Compound, Symmetry, Case, Method, Calculated bandgap [eV]
CdZn2Te3, "P3m1, no. 156", "uniaxial ε_[1-100] = +2%, ε⊥ = 0", LDA, 0.80
ordered Ni2Ge0.5Si0.5, "P-6m2, no. 187", -, rSCAN, 0.00